Computed values

According to r²SCAN+D3(BJ), Ru substituting for Ti in Ti2NbVO8 (Immm) (1 in 8) (remark: doubtful: it includes the strain energy of another functional's geometry) has a substitution energy of 6.43 eV.
At the optB88-vdW level, V substituting for Mo in TiWMo2Co12 (P-6m2) (1 in 6) (remark: doubtful: it includes the strain energy of another functional's geometry) shows a substitution energy of -0.52 eV.
At the GGA-PBEsol level, Ge substituting for C in Mn3SnC (Pm-3m) (1 in 8) shows a substitution energy of 4.82 eV.
At the PET-OMat-S (machine-learned potential) level, Nb substituting for Pd in TiPdGe (P31m) (1 in 9) shows a substitution energy of 0.22 eV.